Compound & Space group & Case & Functional & Remark & Result \\
\hline
PtPd$_3$Fe$_4$ & I4/mmm & ferromagnetic (110) planes stacked antiferromagnetically & rMS-RPBEl & - & density of states N(E) averaged over approximately E$_F$ ± 0.4 eV 0.802 states/eV per atom; largest local spin magnetic moment μ$_{spin}$ 3.108 μ_B \\
Ti8CdCu3 & C2/m & +1.2% uniaxial strain along [001] & r²SCAN & - & density of states N(E) averaged over approximately E$_F$ ± 0.4 eV 0.808 states/eV per atom; strain energy 0.571 meV/atom; uniaxial stress (tension positive) 0.946 GPa \\
SrPd$_4$O$_8$ & R$\bar{3}$m & +3% (0001) biaxial strain & BEEF-vdW & doubtful: the average over energy may be far from the value at the Fermi level itself, and can even change the other way & density of states N(E) averaged over approximately E$_F$ ± 0.4 eV 0.758 states/eV per atom \\
MnAl6 & Cmcm & - & HISS & - & density of states N(E) averaged over approximately E$_F$ ± 0.4 eV 0.204 states/eV per atom \\
NiAu$_6$Al & P4/mmm & - & PBEsol & doubtful & density of states N(E) averaged over approximately E$_F$ ± 0.4 eV 0.496 states/eV per atom \\
SrCuMnGe$_2$ & F222 & I$\bar{4}$m2 site ordering & r²SCAN & - & density of states N(E) averaged over approximately E$_F$ ± 0.4 eV 0.291 states/eV per atom; spin polarisation near the Fermi level 17.96 %; largest local spin magnetic moment μ$_{spin}$ 3.911 μ_B \\
Cu$_6$SiO$_8$ & Fm$\bar{3}$m & under 6 GPa & revTPSS & - & density of states N(E) averaged over approximately E$_F$ ± 0.4 eV 0.413 states/eV per atom \\
Co$_2$Cu$_5$Ni$_5$ & C2/m & - & HSE06 & doubtful: the average over energy may be far from the value at the Fermi level itself, and can even change the other way & density of states N(E) averaged over approximately E$_F$ ± 0.4 eV 0.265 states/eV per atom \\
Fe$_{13}$Ga$_3$ & Amm2 & - & SCAN & - & density of states N(E) averaged over approximately E$_F$ ± 0.4 eV 0.540 states/eV per atom; spin polarisation near the Fermi level -37.52 %; largest local spin magnetic moment μ$_{spin}$ 2.676 μ_B \\
Ru$_3$Rh$_2$Co$_7$ & P3m1 & - & BEEF-vdW & - & density of states N(E) averaged over approximately E$_F$ ± 0.4 eV 1.182 states/eV per atom; spin polarisation near the Fermi level -19.25 %; largest local spin magnetic moment μ$_{spin}$ 1.785 μ_B \\
Gd$_3$AlO & P$\bar{4}$m2 & - & r2SCAN+SOC & - & density of states N(E) averaged over approximately E$_F$ ± 0.4 eV 0.518 states/eV per atom; largest local spin magnetic moment μ$_{spin}$ 6.911 μ_B; max. abs. orbital moment on a single atom 0.015 μ_B \\
Mo$_2$Re$_2$S$_5$TeSe$_2$ & Pm & +0.5% [100] uniaxial strain & LDA & - & density of states N(E) averaged over approximately E$_F$ ± 0.4 eV 0.437 states/eV per atom \\
TaOsP & Pnma & - & BLYP & - & density of states N(E) averaged over approximately E$_F$ ± 0.4 eV 0.392 states/eV per atom \\
VSe$_2$ & P6$_3$mc & at the lattice parameters of TaSe$_2$ & rev-vdW-DF2 & - & density of states N(E) averaged over approximately E$_F$ ± 0.4 eV 0.517 states/eV per atom; spin polarisation near the Fermi level -34.26 %; largest local spin magnetic moment μ$_{spin}$ 0.922 μ_B \\
HfTa$_2$TiO$_8$ & P2/m & under 7.5 GPa & r²SCAN & - & density of states N(E) averaged over approximately E$_F$ ± 0.4 eV 0.297 states/eV per atom; spin polarisation near the Fermi level 64.82 %; largest local spin magnetic moment μ$_{spin}$ 0.865 μ_B \\
TaSe2 & P-6m2 & - & rev-vdW-DF2 & - & density of states N(E) averaged over approximately E$_F$ ± 0.4 eV 0.679 states/eV per atom \\
Co8InSiAl6 & Fmmm & spins ferromagnetic & r²SCAN & - & density of states N(E) averaged over approximately E$_F$ ± 0.4 eV 0.418 states/eV per atom; spin polarisation near the Fermi level 42.40 %; largest local spin magnetic moment μ$_{spin}$ 0.553 μ_B \\
BaPb$_3$ & R$\bar{3}$m & - & PBEsol+D3(BJ) & - & density of states N(E) averaged over approximately E$_F$ ± 0.4 eV 0.520 states/eV per atom \\
FeCo$_2$B & Pnma & +1% biaxial strain in (100), no Poisson relaxation & PBEsol & - & density of states N(E) averaged over approximately E$_F$ ± 0.4 eV 0.946 states/eV per atom; spin polarisation near the Fermi level -52.66 %; largest local spin magnetic moment μ$_{spin}$ 2.317 μ_B; strain energy 3.035 meV/atom; average in-plane normal stress (+ tensile, − compressive) 5.114 GPa \\
NbSn$_4$S$_8$Se$_2$ & P3m1 & strained +1.5% in shear between [11$\bar{2}$0] and [0001] & LDA & - & density of states N(E) averaged over approximately E$_F$ ± 0.4 eV 0.177 states/eV per atom \\
IrRh$_3$Al$_{12}$ & Imm2 & - & BEEF-vdW & - & density of states N(E) averaged over approximately E$_F$ ± 0.4 eV 0.226 states/eV per atom \\
Pt2CoPdNi4Si4 & Amm2 & +1% biaxial strain in the (001) plane & SOGGA11 & - & density of states N(E) averaged over approximately E$_F$ ± 0.4 eV 0.460 states/eV per atom; strain energy 1.915 meV/atom; average in-plane normal stress (+ tensile, − compressive) 2.590 GPa \\
Ag$_2$O & Pnma & - & optB88-vdW & - & density of states N(E) averaged over approximately E$_F$ ± 0.4 eV 0.243 states/eV per atom \\
VNbTaO$_6$ & P4$_2$nm & spin polarisation off & rSCAN & - & density of states N(E) averaged over approximately E$_F$ ± 0.4 eV 0.425 states/eV per atom \\